Computed values

* NiLa2Ge3 (space group Pmm2, #25): r2SCAN plasma frequency 2.24 eV, √⟨v_F²⟩ 3.59 ×10⁵ m/s, ρ0λ product 39.0 ×10⁻¹⁶ Ω m², plasma frequency along the direction where it is lowest 2.17 eV, ωp,max 2.36 eV, best-axis ρλ 37.6 ×10⁻¹⁶ Ω m²
* SnKCs2F8 (space group P2/m, #10): r2SCAN average Cs Bader charge 0.94 e, average K Bader charge 0.92 e, average Sn Bader charge 2.83 e, average F Bader charge -0.70 e
* Al3Cu2NiTi2Hf (space group Amm2, #38): r2SCAN average Bader volume of Hf 14.5 Å^3, average Bader volume of Ti 11.2 Å^3, average Bader volume of Ni 24.7 Å^3, average Bader volume of Cu 22.4 Å^3, average Bader volume of Al 9.2 Å^3
* Sn2CaRb3Cl9 (space group P-3m1, #164): r2SCAN+rVV10 energy offset between the first and second valence bands 2.30 eV
* Ga2Cu3 (space group C2/m, #12): r2SCAN plasma frequency 8.28 eV, √⟨v_F²⟩ 11.5 ×10⁵ m/s, ρ0λ product 8.59 ×10⁻¹⁶ Ω m², plasma frequency along the direction where it is lowest 7.84 eV, ωp,max 8.68 eV, best-axis ρλ 7.68 ×10⁻¹⁶ Ω m²
* AgNiAs2 (space group P-3m1, #164): r2SCAN average Ni Bader charge 0.07 e, average Ag Bader charge 0.21 e, average As Bader charge -0.14 e
* Co6TiGe6 (space group P6/mmm, #191): r2SCAN average Bader volume of Ti 10.4 Å^3, average Bader volume of Co 11.1 Å^3, average Bader volume of Ge 14.4 Å^3
* C13H13BrF3NO5 (space group P-1, #2): r2SCAN+rVV10 energy offset between the first and second valence bands 0.19 eV
* Ca2AgZn3 (space group Cm): r2SCAN average Ca Bader charge 1.37 e, average Ag Bader charge -0.97 e, average Zn Bader charge -0.59 e
* GaGeSb (space group P-3m1, #164): r2SCAN+rVV10 average Bader volume of Ga 20.9 Å^3, average Bader volume of Ge 24.9 Å^3, average Bader volume of Sb 34.2 Å^3
* AcNaOBr2 (space group P4/nmm, #129): r2SCAN+rVV10 average Na Bader charge 0.87 e, average Ac Bader charge 2.23 e, average O Bader charge -1.44 e, average Br Bader charge -0.83 e
* PtSrBa (space group C2/m, #12): r2SCAN+rVV10 resistivity–mean free path product along the worst axis 44.7 ×10⁻¹⁶ Ω m²
* MgAg2Rb3Br9 (space group P-3m1, #164): r2SCAN+rVV10 Fermi-level DOS projected onto Ag 4d orbitals (per eV per Ag atom) 0.42, Fermi-level DOS projected onto Br 4p orbitals (per eV per Br atom) 0.24
* Zn2Ca (space group Fd-3m, #227): r2SCAN ε2 at 3 eV excluding the intraband (Drude) term 3.8, ε2 at 5 eV excluding the intraband (Drude) term 6.5
* Sr4Ba2Sb3F2 (space group I4/mmm, #139): r2SCAN+rVV10 shear modulus μ 23.1 GPa, E 58.0 GPa, Poisson coefficient 0.26, density ρ 4.89 g/cm³, hydrostatic bulk modulus 39.7 GPa, universal elastic anisotropy (AU) 0.26
* ZnAgBa4 (space group P4/mmm, #123): r2SCAN+rVV10 first-neighbor distance r(Ba–Zn) 3.47 Å, first-neighbor distance r(Ba–Ag) 3.48 Å